Computed values

1. Y4P3S (0 0 1) in I4/mmm: PET-MAD adsorption energy of intact NH3 from a machine-learned potential, with geometries optimized by the same potential -0.90 eV
2. Co2VAl (1 1 0) in Fm-3m: PET-MAD adsorption energy of intact NH3 from a machine-learned potential, with geometries optimized by the same potential -0.82 eV
3. Sc5Ge2 (1 1 1) in C2/c: PET-MAD adsorption energy of intact NH3 from a machine-learned potential, with geometries optimized by the same potential -1.22 eV
4. Sc3ZrO (1 0 0) in P4/mmm: PET-MAD adsorption energy of intact NH3 from a machine-learned potential, with geometries optimized by the same potential -0.95 eV